Calculated properties

| Crystal | Symmetry | Theory | Result |
|---|---|---|---|
| C6H7NO3S | P2_1/c | r2SCAN+rVV10 | ⟨q_Bader⟩(C) 0.01 e; ⟨q_Bader⟩(H) 0.28 e; ⟨q_Bader⟩(O) -1.41 e; ⟨q_Bader⟩(N) -1.20 e; ⟨q_Bader⟩(S) 3.40 e |
| CuAg14Au | Amm2 | DFT-r2SCAN | ⟨q_Bader⟩(Cu) 0.17 e; ⟨q_Bader⟩(Ag) 0.02 e; ⟨q_Bader⟩(Au) -0.40 e |
| Sr2AgSi2 | C2/m | DFT-r2SCAN | ⟨q_Bader⟩(Sr) 1.36 e; ⟨q_Bader⟩(Ag) -0.66 e; ⟨q_Bader⟩(Si) -1.03 e |
| Ba3AgRu2O9 | P-3m1 | DFT-r2SCAN | ⟨q_Bader⟩(Ag) 0.90 e; ⟨q_Bader⟩(Ba) 1.61 e; ⟨q_Bader⟩(Ru) 2.09 e; ⟨q_Bader⟩(O) -1.10 e |